Calculated properties

[HSE06] 4H-SiC (P63mc), B on C's site, 4H polytype, charge +1, spin 1, on the quasi-cubic site of C, about Cs symmetry, nucleus: Si with 3 C at 1.87 to 1.88 Å and 1 B at 2.01 Å, 2.01 Å from the atom with the most spin (remark: the ground state is unsure; the isotropic part lacks core polarization): isotropic ²⁹Si hyperfine coupling a = 4.39 MHz, axial ²⁹Si hyperfine coupling b (A∥ = a + 2b) = -9.30 MHz